Computed values

am-InGaZnO4, H atom (neighbours In at 1.80 Å (which has 5 O), In at 2.25 Å (5 O), In at 2.35 Å (5 O); nearest O at 2.28 and 2.45 Å) at an O vacancy holding one H (charge -1; as H on metal; the missing O was bonded to 3 In and 1 Ga; nearest metals Ga at 1.5 Å, Zn at 1.9 Å, Ga at 2.2 Å, Zn at 3.2 Å and Ga at 3.3 Å) by HSE06 on r2SCAN geometries (remark: such values missed their lab check, which had only other elements; a learned potential made the glass; metals trap two of the electrons, and in HSE06 such forms are almost never as stable as charge +1) => quadrupole coupling C_Q of ²H 0.042 MHz, field-gradient asymmetry η 0.14
(2×1)-reconstructed Si(100) carrying one Cl on every dimer atom, etch step (*Si)2SiCl2 → the surface without it + SiCl2(g) (SiCl2 leaving; once the site has reacted with 1 HCl), cell area 1.18 nm² by HSE06-D3(BJ)//r2SCAN+rVV10 with a ωB97M-V cluster correction (remark: not checked against measurements; includes the strain of a crowded layer) => reaction energy (to the adsorbed products, before desorption) 2.26 eV